DFT results

- orthorhombic ordered In0.2Al0.8N (Cmc21), (100) slab: r2SCAN surface energy γ 2.18 J m⁻²
- monoclinic Ca10As2S7 (C2/m), (001) slab: r2SCAN surface energy γ 0.69 J m⁻²
- orthorhombic Sc4Ti3WN8 (Pmmn), (001) slab: r2SCAN surface energy γ 1.89 J m⁻²
- trigonal Ti2Fe3Zn (P-3m1), (02-21) slab: r2SCAN surface energy γ 2.14 J m⁻²
- tetragonal In2TeSe4 (I4/m), (101) slab: r2SCAN+rVV10 surface energy γ 0.46 J m⁻²
- monoclinic Zr19Te20 (Pm), (10-1) slab: r2SCAN surface energy γ 0.87 J m⁻²
- tetragonal GaSnSbO6 (P42nm), (201) slab: r2SCAN (remark: may be polar) surface energy γ 1.63 J m⁻²
- monoclinic RbAgHfTe2S (P21/m), (21-1) slab: r2SCAN surface energy γ 0.30 J m⁻²
- HfTiC (P63/mmc), (10-10) surface: PBEsol surface energy γ 2.18 J m⁻²
- tetragonal Pr3Sm2Ge3 (P4/m), (101) slab: r2SCAN surface energy γ 0.93 J m⁻²
- orthorhombic CuGaTeSe (I212121), (201) slab: r2SCAN+rVV10 surface energy γ 0.55 J m⁻²
- triclinic ZnSn3O7 (P-1), (010) slab: r2SCAN surface energy γ 1.26 J m⁻²